{"formula": "intermetallic NbWIr2", "sg": "Pmmm", "xc": "DFT (r2SCAN)", "electronic density of states N(E_F) with SO coupling [per eV per atom]": 0.66, "E_coh with spin-orbit coupling [eV atom⁻¹]": 7.11}
{"formula": "intermetallic NbPdPt", "sg": "Imm2", "xc": "DFT (r2SCAN)", "avg. Bader vol. (Nb) [Å3]": 12.9, "avg. Bader vol. (Pd) [Å3]": 15.8, "avg. Bader vol. (Pt) [Å3]": 18.4}